Calculated properties

Task: estimate the r2SCAN+rVV10 result for monoclinic La4Sb3S (P2/c, No. 13).
Answer: net magnetic moment 0.0 μB/atom

Task: estimate the DFT (PBEsol) result for YPt2Sn (P63/mmc).
Answer: bulk modulus 145 GPa